Relaxed structures from a DFT study of atomic H adsorbed on Al-terminated θ-CuAl2(001) precovered with 7.5 I per nm²

They can include metastable forms and reference structures, such as a clean host or a free molecule. Learned potentials proposed many of the starting structures, and made any amorphous part.

A slab (Al64Cu24HI11), relaxed in rev-vdW-DF2 with the first 48 atoms held:
100
Lattice="12.0884 0 0 0 12.0884 0 0 0 22.5" pbc="T T F"
Al 3.979 0.957 6
Al 10.023 0.957 6
Al 0.957 2.065 6
Al 7.001 2.065 6
Al 5.088 3.979 6
Al 11.132 3.979 6
Al 2.065 5.088 6
Al 8.11 5.088 6
Al 3.979 7.001 6
Al 10.023 7.001 6
Al 0.957 8.11 6
Al 7.001 8.11 6
Al 5.088 10.023 6
Al 11.132 10.023 6
Al 2.065 11.132 6
Al 8.11 11.132 6
Cu 0 0 7.218
Cu 6.044 0 7.218
Cu 3.022 3.022 7.218
Cu 9.066 3.022 7.218
Cu 0 6.044 7.218
Cu 6.044 6.044 7.218
Cu 3.022 9.066 7.218
Cu 9.066 9.066 7.218
Al 2.065 0.957 8.435
Al 8.11 0.957 8.435
Al 5.088 2.065 8.435
Al 11.132 2.065 8.435
Al 0.957 3.979 8.435
Al 7.001 3.979 8.435
Al 3.979 5.088 8.435
Al 10.023 5.088 8.435
Al 2.065 7.001 8.435
Al 8.11 7.001 8.435
Al 5.088 8.11 8.435
Al 11.132 8.11 8.435
Al 0.957 10.023 8.435
Al 7.001 10.023 8.435
Al 3.979 11.132 8.435
Al 10.023 11.132 8.435
Cu 0 0 9.653
Cu 6.044 0 9.653
Cu 3.022 3.022 9.653
Cu 9.066 3.022 9.653
Cu 0 6.044 9.653
Cu 6.044 6.044 9.653
Cu 3.022 9.066 9.653
Cu 9.066 9.066 9.653
Al 5.132 3.941 10.721
Al 9.958 6.95 10.697
Al 9.968 0.883 10.776
Al 4.001 0.963 10.8
Al 11.135 3.973 10.81
Al 2.135 5.139 10.812
Al 0.899 8.172 10.787
Al 2.114 11.145 10.832
Al 0.93 2.049 10.862
Al 7.029 2.067 10.931
Al 8.098 5.071 10.862
Al 4.037 7.032 10.898
Al 7.02 8.095 10.905
Al 5.118 10.004 10.873
Al 11.077 10.022 10.924
Al 8.059 11.105 10.882
Cu 3.048 3.014 12.047
Cu 0.003 6.023 12.04
Cu 9.115 3.056 12.101
Cu 0.003 11.993 12.14
Cu 6.046 0.055 12.172
Cu 6.073 6.041 12.202
Cu 3.063 9.066 12.184
Cu 9.043 9.12 12.192
Al 11.067 1.959 13.103
Al 0.972 3.966 13.062
Al 2.078 1.022 13.169
Al 1.868 7.152 13.161
Al 10.726 7.679 13.2
Al 4.006 11.199 13.245
Al 8.165 1.02 13.344
Al 7.067 3.851 13.283
Al 4.461 4.582 13.299
Al 8.133 6.895 13.306
Al 10.226 4.929 13.423
Al 4.877 1.904 13.454
Al 4.896 7.861 13.503
Al 1.272 10.306 13.456
Al 7.215 10.326 13.489
Al 10.062 11.175 13.457
H 6.123 9.011 13.614
I 2.474 5.202 15.071
I 0.243 8.29 15.212
I 0.593 1.883 15.329
I 7.995 2.623 15.596
I 2.671 10.871 15.743
I 8.272 7.561 15.794
I 6.611 11.082 15.879
I 4.325 2.159 16.028
I 10.926 4.932 15.978
I 4.631 7.673 16.086
I 10.393 11.146 16.059

A slab (Al64Cu24HI11), relaxed in rev-vdW-DF2 with the first 48 atoms held:
100
Lattice="12.0884 0 0 0 12.0884 0 0 0 22.5" pbc="T T F"
Al 3.979 0.957 6
Al 10.023 0.957 6
Al 0.957 2.065 6
Al 7.001 2.065 6
Al 5.088 3.979 6
Al 11.132 3.979 6
Al 2.065 5.088 6
Al 8.11 5.088 6
Al 3.979 7.001 6
Al 10.023 7.001 6
Al 0.957 8.11 6
Al 7.001 8.11 6
Al 5.088 10.023 6
Al 11.132 10.023 6
Al 2.065 11.132 6
Al 8.11 11.132 6
Cu 0 0 7.218
Cu 6.044 0 7.218
Cu 3.022 3.022 7.218
Cu 9.066 3.022 7.218
Cu 0 6.044 7.218
Cu 6.044 6.044 7.218
Cu 3.022 9.066 7.218
Cu 9.066 9.066 7.218
Al 2.065 0.957 8.435
Al 8.11 0.957 8.435
Al 5.088 2.065 8.435
Al 11.132 2.065 8.435
Al 0.957 3.979 8.435
Al 7.001 3.979 8.435
Al 3.979 5.088 8.435
Al 10.023 5.088 8.435
Al 2.065 7.001 8.435
Al 8.11 7.001 8.435
Al 5.088 8.11 8.435
Al 11.132 8.11 8.435
Al 0.957 10.023 8.435
Al 7.001 10.023 8.435
Al 3.979 11.132 8.435
Al 10.023 11.132 8.435
Cu 0 0 9.653
Cu 6.044 0 9.653
Cu 3.022 3.022 9.653
Cu 9.066 3.022 9.653
Cu 0 6.044 9.653
Cu 6.044 6.044 9.653
Cu 3.022 9.066 9.653
Cu 9.066 9.066 9.653
Al 11.166 3.921 10.728
Al 10.022 6.995 10.677
Al 6.964 8.162 10.732
Al 10.061 0.941 10.836
Al 3.944 0.96 10.843
Al 5.155 3.94 10.8
Al 8.101 5.05 10.772
Al 2.066 5.096 10.824
Al 3.955 7.004 10.839
Al 0.923 8.087 10.768
Al 2.059 11.144 10.774
Al 8.125 11.163 10.769
Al 0.967 2.043 10.879
Al 7.054 2.09 10.925
Al 11.146 9.973 10.873
Al 5.086 10.059 10.856
Cu 6.048 0.113 12.127
Cu 6.147 6.141 12.083
Cu 8.993 8.982 12.136
Cu 2.904 9.115 12.123
Cu 9.112 2.976 12.19
Cu 3.024 3.085 12.165
Cu 0.011 5.933 12.161
Cu 0.061 12.001 12.17
Al 9.876 11.137 13.022
Al 4.169 5.098 13.101
Al 5.018 8.219 13.063
Al 7.065 10.24 13.223
Al 4.071 11.139 13.218
Al 2.125 1.011 13.253
Al 10.064 6.984 13.301
Al 8.025 0.985 13.449
Al 4.947 1.977 13.354
Al 1.345 7.582 13.436
Al 10.88 1.574 13.478
Al 10.7 4.339 13.454
Al 8.034 4.902 13.493
Al 1.365 4.282 13.557
Al 1.469 10.502 13.649
H 12.005 3.125 13.731
Al 7.524 7.568 13.671
I 5.954 4.09 15.06
I 3.517 7.025 15.117
I 11.386 8.144 15.259
I 5.433 10.367 15.448
I 3.534 1.513 15.658
I 11.454 0.926 15.896
I 9.729 4.438 15.893
I 7.683 1.079 16.032
I 1.342 4.48 16.156
I 7.561 7.57 16.287
I 1.893 10.274 16.262

A slab (Al64Cu24HI11), relaxed in rev-vdW-DF2 with the first 48 atoms held:
100
Lattice="12.0884 0 0 0 12.0884 0 0 0 22.5" pbc="T T F"
Al 3.979 0.957 6
Al 10.023 0.957 6
Al 0.957 2.065 6
Al 7.001 2.065 6
Al 5.088 3.979 6
Al 11.132 3.979 6
Al 2.065 5.088 6
Al 8.11 5.088 6
Al 3.979 7.001 6
Al 10.023 7.001 6
Al 0.957 8.11 6
Al 7.001 8.11 6
Al 5.088 10.023 6
Al 11.132 10.023 6
Al 2.065 11.132 6
Al 8.11 11.132 6
Cu 0 0 7.218
Cu 6.044 0 7.218
Cu 3.022 3.022 7.218
Cu 9.066 3.022 7.218
Cu 0 6.044 7.218
Cu 6.044 6.044 7.218
Cu 3.022 9.066 7.218
Cu 9.066 9.066 7.218
Al 2.065 0.957 8.435
Al 8.11 0.957 8.435
Al 5.088 2.065 8.435
Al 11.132 2.065 8.435
Al 0.957 3.979 8.435
Al 7.001 3.979 8.435
Al 3.979 5.088 8.435
Al 10.023 5.088 8.435
Al 2.065 7.001 8.435
Al 8.11 7.001 8.435
Al 5.088 8.11 8.435
Al 11.132 8.11 8.435
Al 0.957 10.023 8.435
Al 7.001 10.023 8.435
Al 3.979 11.132 8.435
Al 10.023 11.132 8.435
Cu 0 0 9.653
Cu 6.044 0 9.653
Cu 3.022 3.022 9.653
Cu 9.066 3.022 9.653
Cu 0 6.044 9.653
Cu 6.044 6.044 9.653
Cu 3.022 9.066 9.653
Cu 9.066 9.066 9.653
Al 10.019 7.005 10.68
Al 6.978 8.166 10.733
Al 3.942 0.957 10.844
Al 0.972 2.058 10.822
Al 7.04 2.067 10.823
Al 11.177 3.931 10.764
Al 5.173 3.954 10.797
Al 8.098 5.065 10.769
Al 3.949 7 10.835
Al 0.911 8.096 10.768
Al 2.074 11.142 10.754
Al 8.144 11.186 10.764
Al 10.085 0.972 10.926
Al 2.058 5.092 10.874
Al 11.126 9.995 10.913
Al 5.089 10.059 10.855
Cu 6.047 0.13 12.128
Cu 3.099 3.081 12.129
Cu 6.156 6.157 12.095
Cu 2.907 9.115 12.12
Cu 0.093 11.972 12.14
Cu 9.152 3.058 12.19
Cu 0.012 5.949 12.167
Cu 9.028 9.056 12.159
Al 4.125 5.109 13.078
Al 5 8.207 13.083
Al 9.904 11.297 13.145
Al 2.139 1.049 13.247
Al 7.076 10.243 13.18
Al 4.053 11.15 13.187
Al 11.405 1.924 13.279
Al 10.102 7.045 13.306
Al 4.971 1.992 13.357
H 8.186 2.521 13.407
Al 1.305 7.615 13.446
Al 1.239 3.993 13.488
Al 8.075 4.997 13.498
Al 10.706 4.434 13.59
Al 1.474 10.509 13.641
Al 7.864 0.834 13.735
Al 7.543 7.618 13.675
I 5.974 4.106 15.027
I 3.444 6.954 15.111
I 11.383 8.104 15.338
I 5.388 10.296 15.402
I 11.14 0.69 15.615
I 3.558 1.492 15.649
I 9.652 4.344 15.988
I 1.286 4.34 16.089
I 7.491 1.015 16.316
I 7.574 7.584 16.29
I 1.865 10.322 16.257

A slab (Al64Cu24HI11), relaxed in rev-vdW-DF2 with the first 48 atoms held:
100
Lattice="12.0884 0 0 0 12.0884 0 0 0 22.5" pbc="T T F"
Al 3.979 0.957 6
Al 10.023 0.957 6
Al 0.957 2.065 6
Al 7.001 2.065 6
Al 5.088 3.979 6
Al 11.132 3.979 6
Al 2.065 5.088 6
Al 8.11 5.088 6
Al 3.979 7.001 6
Al 10.023 7.001 6
Al 0.957 8.11 6
Al 7.001 8.11 6
Al 5.088 10.023 6
Al 11.132 10.023 6
Al 2.065 11.132 6
Al 8.11 11.132 6
Cu 0 0 7.218
Cu 6.044 0 7.218
Cu 3.022 3.022 7.218
Cu 9.066 3.022 7.218
Cu 0 6.044 7.218
Cu 6.044 6.044 7.218
Cu 3.022 9.066 7.218
Cu 9.066 9.066 7.218
Al 2.065 0.957 8.435
Al 8.11 0.957 8.435
Al 5.088 2.065 8.435
Al 11.132 2.065 8.435
Al 0.957 3.979 8.435
Al 7.001 3.979 8.435
Al 3.979 5.088 8.435
Al 10.023 5.088 8.435
Al 2.065 7.001 8.435
Al 8.11 7.001 8.435
Al 5.088 8.11 8.435
Al 11.132 8.11 8.435
Al 0.957 10.023 8.435
Al 7.001 10.023 8.435
Al 3.979 11.132 8.435
Al 10.023 11.132 8.435
Cu 0 0 9.653
Cu 6.044 0 9.653
Cu 3.022 3.022 9.653
Cu 9.066 3.022 9.653
Cu 0 6.044 9.653
Cu 6.044 6.044 9.653
Cu 3.022 9.066 9.653
Cu 9.066 9.066 9.653
Al 10.028 7.001 10.737
Al 8.141 11.171 10.749
Al 3.924 0.929 10.833
Al 0.942 2.078 10.803
Al 5.165 3.934 10.789
Al 11.134 3.942 10.78
Al 8.105 5.068 10.77
Al 3.933 6.981 10.808
Al 0.959 8.066 10.803
Al 7.003 8.151 10.767
Al 5.1 10.025 10.839
Al 2.039 11.095 10.785
Al 10.059 0.956 10.911
Al 7.05 2.074 10.901
Al 2.018 5.072 10.905
Al 11.156 9.975 10.896
Cu 6.042 0.076 12.102
Cu 3.065 3.053 12.124
Cu 6.136 6.138 12.104
Cu 2.934 9.083 12.088
Cu 0.075 12.022 12.096
Cu 9.084 2.997 12.188
Cu 12.04 5.942 12.205
Cu 9.079 8.996 12.211
Al 4.074 5.095 13.048
Al 4.963 8.162 13.104
Al 4.008 11.13 13.119
Al 2.098 1.022 13.215
Al 9.989 11.233 13.166
Al 11.261 1.853 13.317
Al 7.29 10.383 13.28
Al 8.016 1.018 13.408
Al 4.932 1.925 13.364
Al 1.145 3.886 13.463
Al 7.985 4.865 13.508
Al 10.149 7.035 13.457
Al 1.014 7.74 13.531
Al 10.611 4.376 13.623
H 0.177 9.275 13.645
Al 1.399 10.469 13.589
Al 7.556 7.543 13.662
I 5.841 4.063 15.042
I 3.261 6.86 15.018
I 5.373 10.129 15.287
I 11.086 0.424 15.598
I 3.526 1.322 15.635
I 11.262 7.639 15.768
I 7.446 0.953 15.979
I 9.567 4.134 16.02
I 1.248 4.135 16.072
I 1.861 10.138 16.196
I 7.428 7.411 16.278

A slab (Al64Cu24I11), relaxed in rev-vdW-DF2 with the first 48 atoms held:
99
Lattice="12.0884 0 0 0 12.0884 0 0 0 22.5" pbc="T T F"
Al 3.979 0.957 6
Al 10.023 0.957 6
Al 0.957 2.065 6
Al 7.001 2.065 6
Al 5.088 3.979 6
Al 11.132 3.979 6
Al 2.065 5.088 6
Al 8.11 5.088 6
Al 3.979 7.001 6
Al 10.023 7.001 6
Al 0.957 8.11 6
Al 7.001 8.11 6
Al 5.088 10.023 6
Al 11.132 10.023 6
Al 2.065 11.132 6
Al 8.11 11.132 6
Cu 0 0 7.218
Cu 6.044 0 7.218
Cu 3.022 3.022 7.218
Cu 9.066 3.022 7.218
Cu 0 6.044 7.218
Cu 6.044 6.044 7.218
Cu 3.022 9.066 7.218
Cu 9.066 9.066 7.218
Al 2.065 0.957 8.435
Al 8.11 0.957 8.435
Al 5.088 2.065 8.435
Al 11.132 2.065 8.435
Al 0.957 3.979 8.435
Al 7.001 3.979 8.435
Al 3.979 5.088 8.435
Al 10.023 5.088 8.435
Al 2.065 7.001 8.435
Al 8.11 7.001 8.435
Al 5.088 8.11 8.435
Al 11.132 8.11 8.435
Al 0.957 10.023 8.435
Al 7.001 10.023 8.435
Al 3.979 11.132 8.435
Al 10.023 11.132 8.435
Cu 0 0 9.653
Cu 6.044 0 9.653
Cu 3.022 3.022 9.653
Cu 9.066 3.022 9.653
Cu 0 6.044 9.653
Cu 6.044 6.044 9.653
Cu 3.022 9.066 9.653
Cu 9.066 9.066 9.653
Al 5.146 3.93 10.713
Al 11.153 3.953 10.747
Al 9.989 7.006 10.747
Al 6.972 8.137 10.712
Al 3.993 0.949 10.802
Al 10.001 0.927 10.825
Al 2.103 5.109 10.828
Al 0.886 8.161 10.793
Al 2.115 11.139 10.837
Al 0.948 2.027 10.866
Al 7.067 2.057 10.941
Al 8.124 5.102 10.902
Al 4.008 7.003 10.895
Al 5.093 10.021 10.86
Al 11.071 10.034 10.921
Al 8.088 11.148 10.9
Cu 3.062 2.977 12.049
Cu 9.156 3.08 12.144
Cu 11.998 6.015 12.092
Cu 0.024 11.987 12.147
Cu 6.027 0.06 12.16
Cu 6.046 6.04 12.152
Cu 3.035 9.052 12.156
Cu 9.041 9.121 12.176
Al 1.028 3.916 13.078
Al 1.955 7.029 13.077
Al 2.094 0.992 13.216
Al 11.166 1.935 13.214
Al 7.032 3.812 13.243
Al 8.164 0.958 13.343
Al 4.46 4.584 13.275
Al 7.498 7.58 13.313
Al 4.019 11.137 13.287
Al 10.382 7.45 13.449
Al 6.911 10.193 13.398
Al 10.056 11.147 13.433
Al 4.882 1.884 13.461
Al 4.906 8.069 13.495
Al 1.271 10.273 13.464
Al 10.56 4.599 13.613
I 2.543 5.119 15.101
I 0.29 8.179 15.102
I 0.715 1.668 15.468
I 8.04 2.607 15.583
I 8.542 7.17 15.632
I 2.789 10.656 15.75
I 6.74 10.934 15.868
I 4.405 2.015 16.04
I 10.429 10.98 16.021
I 4.863 7.508 16.07
I 11.13 4.767 16.214
